| Compound | Space group | Case | Method | Remark | Result |
|---|---|---|---|---|---|
| amorphous phase of In-Ga-Zn-O with 1:4:1 cation stoichiometry | - | Ga atom (bonded to 4 O; 3.49 Å from the defect) at an O vacancy holding one H (charge +1; as H on metal; the missing O was bonded to 1 In, 1 Ga and 1 Zn; nearest metals Ga at 1.9 Å, In at 2.1 Å, Zn at 2.2 Å, Ga at 3.5 Å and Zn at 3.6 Å) | r2SCAN meta-GGA | such values missed their lab check; a learned potential made the glass | quadrupole coupling C_Q of ⁷¹Ga -14.7 MHz; field-gradient asymmetry η 0.65 |
| reaction Hf(N(CH3)2)CpN* + H* → HfCpN* + HN(CH3)2* on Hf/N-terminated HfN(100) | - | - | r²SCAN+rVV10//rev-vdW-DF2 | the same calculation in rev-vdW-DF2 missed its lab check; the saddle is only one stage's, and another may be higher; DFT didn't follow the whole path | activation barrier from the separately adsorbed reactants 2.35 eV |
| beta-Ga2O3 | - | complex formed by a beryllium-for-gallium substitution and an oxygen-site vacancy, Ga site: 6-fold O coordination, mean distance 2.00 Å, O site: 3-fold Ga coordination, mean distance 1.87 Å, net moment 1 μB (q = 0) and 0 μB (q = -1), metastable geometry for q = 0 | r2SCAN meta-GGA | one charge is never the lowest (negative U); such values missed their lab check | relaxation energy (charge 0, from the geometry of charge -1) 1.08 eV; Huang Rhys factor (charge 0, from the geometry of charge -1) 34; effective phonon energy (charge 0, along the 0/-1 configuration coordinate) 26 meV; relaxation energy (charge -1, from the geometry of charge 0) 1.28 eV; Huang Rhys factor (charge -1, from the geometry of charge 0) 33; effective phonon energy (charge -1, along the 0/-1 configuration coordinate) 33 meV |
| defect complex of C_O and F near the interface of amorphous Al2O3 on amorphous InGaZnO4 | - | at a depth of 6.3 Å in amorphous InGaZnO4 from interface 2 | TASK | one site in one model; includes a wider rearrangement of the stack; its depth differs with its charge; the same calculation in HSE06 missed its lab check | transition level above valence band of amorphous InGaZnO4 (+5/+3) 1.37 eV |
| AlN | - | complex formed by a hafnium-for-aluminum substitution and a nitrogen-site vacancy, charge +1, spin 1/2, about Cs symmetry, nucleus: N with 4 Al at 1.86 to 1.91 Å, 4.23 Å from the atom with the most spin, mean of 2 alike | r²SCAN on HSE06 geometries | - | quadrupole coupling eQVzz/h of ¹⁴N 0.29 MHz; net spin on the atom (in its Voronoi cell) 0.008 electrons |
| isolated Ge adatom on the bare NiAl(110) surface | - | - | transition-state theory on RPBE with r²SCAN+rVV10's prefactor | the same calculation in r2SCAN+rVV10 missed its lab check on barriers | rate per path of hopping in the easiest direction (25 °C) 8.9e+06 s⁻¹; rate per path of hopping in the easiest direction (100 °C) 1.2e+08 s⁻¹; rate per path of hopping in the easiest direction (250 °C) 2.3e+09 s⁻¹; rate per path of hopping in the easiest direction (400 °C) 1.2e+10 s⁻¹ |
| HfF4(-111) | - | ligand transfer F* + HCl → Cl* + HF, which hands Cl to a top Hf atom (originally bonded to 6 F), 1.78 nm² cell | rev-vdW-DF2//r²SCAN+rVV10 | not checked against measurements | adsorption energy before reaction (negative if bound) -0.33 eV; reaction energy (from the separated reactants to the separated products) 0.24 eV; reaction energy (from the separated reactants to the adsorbed products, before desorption) -0.05 eV; desorption energy of the gaseous product 0.29 eV |
| bare Ni(111) | - | ordered monolayer of the thiol C11H24OS (R-SH → RS* + ½ H2, R = 11-hydroxyundecyl), 3.85 molecules per nm², 1 per cell | r²SCAN+rVV10 on rev-vdW-DF2 geometries | not checked against measurements | reaction energy per molecule (from the uncoated surface and the gas, negative if favourable) -2.82 eV; work function of the uncoated surface 5.00 eV |
| amorphous In-Ga-Zn oxide (In:Ga:Zn = 1:3:6) | - | Zn atom (bonded to 4 O at 1.98 to 2.01 Å), defect-free, quenched sample 6 | HSE06 on r²SCAN geometries | such values missed their lab check; a learned potential made the glass | quadrupole coupling C_Q of ⁶⁷Zn 34.9 MHz |
| trigonal Ni2Al3 | P-3m1 | tungsten-for-nickel substitution | r2SCAN meta-GGA | not checked against measurements | solution energy (against bulk W and bulk Ni) 3.93 eV |
| polar o-phase of ZrO2 (Pca2₁) | - | +2% biaxial strain relative to the polar phase's (101) plane, lowest-energy orientation for this phase | r2SCAN meta-GGA | not checked against measurements | energy relative to the polar Pca21 film 0.0 meV per formula unit |
| 4H-SiC | - | gallium-for-carbon substitution, polytype 4H, hexagonal C lattice position, uncharged, 1 unpaired e⁻, defects at 1E20/cm³, mean over directions | HSE06 (partly with r²SCAN force constants) + T-matrix and Boltzmann transport | the same calculation in r2SCAN missed its lab check; leaves out scattering by the defect's spin or reorientation; rough, as its electronic state depends on the k-points | reduction of the lattice thermal conductivity at 300 K 74 %; added thermal resistivity at 300 K 6.2 m K/kW |